DFT results

Compound & Space group & System & Theory & Remark & Result \\
\hline
Ba3In2As4 & C2/c & - & r2SCAN+rVV10 & - & formation energy -1.08 eV per atom \\
NiNb7V7AsO32 & P1 & - & r2SCAN+U & - & formation energy -2.62 eV per atom \\
VCr2C & Cmcm & - & DFT-r2SCAN & - & elongation of the equilibrium shape 1.01; flatness of the equilibrium shape 1.1; share of the equilibrium shape on its main form of face 21 %; mean surface energy of the equilibrium shape 3.28 J/m²; formation energy of a 5 nm particle 0.147 eV per atom; sphericity of the equilibrium shape 0.96 \\
Ag7MnGaSn3Te4Se8 & P1 & - & r2SCAN+rVV10 & - & volume 27.9 Å³ per atom \\
AlHI2 & P2_1 & - & r2SCAN+rVV10 & - & volume 32.7 Å³ per atom \\
Hg2Cd3SeS4 & I-4m2 & - & DFT-HSE06 & - & calculated least direct gap 1.04 eV \\
Sc6B8NF & R3m & - & DFT-r2SCAN & - & density 3.81 g/cm³; energy above competing phases 41 meV/atom; cohesive energy 6.23 eV/atom; states at Fermi level 0.28 per eV per atom \\
BiInSe2 & P2_1/m & - & r2SCAN+rVV10 & - & volume 27.4 Å³ per atom \\
KLiO & C2/m & - & DFT-HSE06 & - & calculated band gap 3.64 eV \\
wurtsalt ZnZrN2 & P3m1 & - & DFT-HSE06 & - & calculated band gap 3.25 eV \\
NiAs-type MgSe & P63/mmc & (21-30) surface & DFT-r2SCAN & - & surface energy 0.67 J/m² \\
Ti3Ag4C2 & P-3m1 & - & DFT-r2SCAN & - & shear modulus 61 GPa; Young's modulus 158 GPa \\
LiZnSnSbO6 & Pnn2 & (100) surface & r2SCAN+rVV10 & - & semilocal electron affinity 3.19 eV; semilocal ionisation energy 6.05 eV \\
CsTi9In2Bi5 & Amm2 & - & r2SCAN+rVV10 & - & volume 24.7 Å³ per atom \\
BaNd2Sc2O7 & P4_2/mnm & - & DFT-r2SCAN & 4f levels left out & calculated band gap 4.09 eV \\
Pd2Cu10AuZn3Sb2 & I4/mmm & - & DFT-r2SCAN & - & calculated band gap 0.00 eV \\